First-principles data

| Compound | System | Method | Remark | ⁹¹Zr dipolar hyperfine term T (A∥ = a_iso + 2T) [MHz] |
|---|---|---|---|---|
| monoclinic ZrO2 | nickel dopant on a zirconium site (Ni_Zr), charge -2, spin 1, about C1 symmetry, nucleus: Zr with 7 O at 1.97 to 2.33 Å, 3.8 Å from the atom with the most spin | HSE06 hybrid DFT | hardly checked against measurements for such a metal; the isotropic part lacks core polarization | -0.42 |